DFT results

Calculations on gaseous In(Me-amd)3 (Me-amd: N,N'-dimethylacetamidinato) with PBE0-D3(BJ) yield a dipole moment of 0.01 D, a HOMO level of -5.35 eV, a calculated HOMO–LUMO gap of 5.06 eV, an E_ZPE of 1028.2 kJ mol⁻¹, a standard-state entropy at 298 K of 764 J/(mol K) and a harmonic wavenumber of the strongest infrared band of 1625 cm⁻¹. Calculations on gaseous Mo(C15H22)(CO)3 (C15H22 has SMILES Cc1ccc2c(c1)C(C)(C)CCCC2C) (from the crystal with space group P212121, 4 formula units per primitive cell, hypothetical packing copied from the Cr analogue) with rev-vdW-DF2 yield a dipole moment of 7.55 D and a mean r(Mo–C) of 2.238 Å. Calculations on gaseous [GaH3]2 (name: gallium trihydride dimer) with ωB97M-V without VV10//ωB97X-D3(BJ) yield a dipole moment of 0.02 D. Calculations on the cobalt–bromine neutral-atom pair in isolation (lowest-energy state found, μ > 0 for Br(δ+) polarity) with scalar-relativistic r²SCAN yield a μ at 2 Å separation of -3.63 D. Calculations on gaseous Si(CH3)3(OSi(OSiH3)2(N(CH3)2)) with ωB97X-D3(BJ) yield a dipole moment of 1.61 D. Calculations on an isolated pair of neutral Ni and Br atoms (lowest electronic state found, positive if the Br end is positive) with scalar-relativistic r²SCAN yield a μ at 1.2 Å separation of -1.26 D, a μ at 1.3 Å separation of -1.60 D, a μ at 1.4 Å separation of -1.84 D, a μ at 1.5 Å separation of -2.05 D, a μ at 1.6 Å separation of -2.28 D and a μ at 1.8 Å separation of -2.82 D. Calculations on gaseous SiHI(CH3)2 with ωB97X-D3(BJ) yield a dipole moment of 2.36 D. With ωB97X-D3(BJ), we obtain for gaseous IrH(C2H4)2 a dipole moment of 1.00 D. With scalar-relativistic r²SCAN, we obtain for the fluorine–tin neutral-atom pair in isolation (lowest-energy state found, μ > 0 for Sn(δ+) polarity) a μ at 1.1 Å separation of -3.05 D, a μ at 1.2 Å separation of -2.24 D, a μ at 1.3 Å separation of -1.58 D, a μ at 1.4 Å separation of -0.97 D, a μ at 1.5 Å separation of -0.35 D and a μ at 1.6 Å separation of 0.27 D. Calculations on gaseous CaCl (name: calcium monochloride) with ωB97M-V without VV10//ωB97X-D3(BJ) yield a dipole moment of 4.17 D. With scalar-relativistic r²SCAN, we obtain for an isolated pair of neutral Xe and Re atoms (lowest electronic state found, positive if the Re end is positive) a μ at 1.5 Å separation of -0.13 D, a μ at 1.6 Å separation of -0.15 D, a μ at 1.8 Å separation of -0.50 D, a μ at 2 Å separation of -0.61 D, a μ at 2.2 Å separation of -3.70 D and a μ at 2.4 Å separation of -3.49 D. Calculations on gaseous Rh(HCOO)(CO)4 with ωB97X-D3(BJ) yield a dipole moment of 3.27 D.